First-principles data

According to optB88-vdW//r2SCAN+rVV10, (cyclopentadienyl)trimethoxohafnium adsorbed on bare W(110) (1.13 nm² cell) (remark: not checked against measurements) has an energy change on adsorption of the intact molecule (negative if bound) of -3.37 eV.
At the rev-vdW-DF2//r2SCAN+rVV10 level, (cyclopentadienyl)tris(dimethylamido)hafnium adsorbed on a full inhibitor layer of butylphosphonic acid (bound by BuPO3H2 + OH* → PC4H10O3* + H2O; 3.3 per nm²), less one molecule per cell, on amorphous HfO2 with 6.7 OH/nm² (1.19 nm² periodic slab model) (remark: not checked against measurements; one patch of a glass that a learned potential made) shows an energy change on adsorption of the intact molecule (negative if bound) of -1.06 eV.
At the RPBE//r2SCAN+rVV10 level, p-toluidine adsorbed on clean (100)-oriented TiN surface (1.16 nm² periodic slab model) (remark: not checked against measurements) shows an energy change on adsorption of the intact molecule (negative if bound) of 0.29 eV.
According to ωB97M-V//r2SCAN+rVV10, tetrakis(dimethylamido)hafnium adsorbed on a full inhibitor layer of butanoic acid (bound by nPrCOOH + NH2* → C4H7O2* + NH3; 4.3 per nm²) on NH2/NH-terminated amorphous Si3N4 (4.3 NH2/nm², 4.3 NH/nm²) (1.16 nm² periodic slab model) (remark: not checked against measurements; one patch of a glass that a learned potential made; the slab has a lower form) has an energy change on adsorption of the intact molecule (negative if bound) of -0.81 eV.
According to HSE06-D3(BJ)//r2SCAN+rVV10, SiH2I2 adsorbed on a full inhibitor layer of (dimethylamino)trimethylsilane (bound by SiMe3(NMe2) + H* → SiC3H9* + C2H7N; 0.7 per nm²) on SiOCH, modeled as methylated amorphous SiO2 with 2.8 Si-CH3 and 1.4 OH per nm² (1.45 nm² periodic slab model) (remark: not checked against measurements; one patch of a glass that a learned potential made; the slab may have a lower form) has an energy change on adsorption of the intact molecule (negative if bound) of -0.79 eV.
According to optB88-vdW//r2SCAN+rVV10, HfCl4 adsorbed on a full inhibitor layer of butylphosphonic acid (bound by BuPO3H2 + OH* → PC4H10O3* + H2O; 3.4 per nm²), less one molecule per cell, on amorphous TiO2 with 4.1 OH/nm² (1.46 nm² periodic slab model) (remark: not checked against measurements; a better pose may have been missed; one patch of a glass that a learned potential made; the reference layer relaxed to a lower form) has an energy change on adsorption of the intact molecule (negative if bound) of -1.38 eV.
According to r2SCAN+rVV10, MoCl5 adsorbed on a full inhibitor layer of butanal (bound by butanal → C4H7O* + H*; 3.8 per nm²), less one molecule per cell, on bare C54 TiSi2(001) surface (1.57 nm² periodic slab model) (remark: not checked against measurements; a better pose may have been missed; the slab has a lower form) has an energy change on adsorption of the intact molecule (negative if bound) of -2.10 eV.
According to optB88-vdW//r2SCAN+rVV10, MoCl5 adsorbed on a full inhibitor layer of ethanol (bound by EtOH + OH* → C2H5O* + H2O; 5.6 per nm²), less one molecule per cell, on Cu2O(100) slab with 5.6 bridge-bonded OH per nm² (native Cu oxide model) (1.43 nm² periodic slab model) (remark: not checked against measurements) has an energy change on adsorption of the intact molecule (negative if bound) of -1.41 eV.
At the r2SCAN+rVV10 level, tricarbonyl(trimethylenemethane)ruthenium adsorbed on a full inhibitor layer of hexafluoroacetylacetone (enol) (bound by Hhfac → C5HO2F6* + ½ H2; 2.7 per nm²) on bare Cu(111) (1.48 nm² cell) (remark: not checked against measurements) shows an energy change on adsorption of the intact molecule (negative if bound) of -0.47 eV.
At the optB88-vdW//r2SCAN+rVV10 level, TiCl4 adsorbed on a full inhibitor layer of acetylacetone (enol) (bound by Hacac → C5H7O2* + ½ H2; 2.5 per nm²) on clean Ru(0001) surface (1.57 nm² periodic slab model) (remark: not checked against measurements) shows an energy change on adsorption of the intact molecule (negative if bound) of -0.85 eV.
At the r2SCAN+rVV10 level, ethanol adsorbed on AlN(0001), with NH2 on three in four of the top Al atoms and NH3 on the rest (1.00 nm² cell) (remark: not checked against measurements; the polar slab has an unscreened field) shows an energy change on adsorption of the intact molecule (negative if bound) of -0.48 eV.
According to ωB97M-V//r2SCAN+rVV10, dichlorobis(cyclopentadienyl)hafnium adsorbed on amorphous Al2O3 with 7.2 OH/nm² (1.11 nm² periodic slab model) (remark: not checked against measurements; one patch of a glass that a learned potential made; the slab has a lower form) has an energy change on adsorption of the intact molecule (negative if bound) of -1.53 eV.
At the optB88-vdW//r2SCAN+rVV10 level, tricarbonyl(trimethylenemethane)ruthenium adsorbed on Mo native oxide, modeled as a-MoO3 with 4.1 OH/nm² (1.46 nm² periodic slab model) (remark: not checked against measurements; one patch of a glass that a learned potential made) shows an energy change on adsorption of the intact molecule (negative if bound) of -0.91 eV.
At the optB88-vdW//r2SCAN+rVV10 level, tricarbonyl(1,3-cyclohexadiene)ruthenium adsorbed on amorphous Ta2O5 with 4.7 OH/nm² (1.27 nm² periodic slab model) (remark: not checked against measurements; one patch of a glass that a learned potential made; the slab has a lower form) shows an energy change on adsorption of the intact molecule (negative if bound) of -1.25 eV.
According to rev-vdW-DF2//r2SCAN+rVV10, tetrakis(dimethylamido)hafnium adsorbed on a full inhibitor layer of butylphosphonic acid (bound by BuPO3H2 → PC4H10O3* + ½ H2; 5.9 per nm²) on clean Mo(110) surface (1.54 nm² periodic slab model) (remark: not checked against measurements) has an energy change on adsorption of the intact molecule (negative if bound) of -0.48 eV.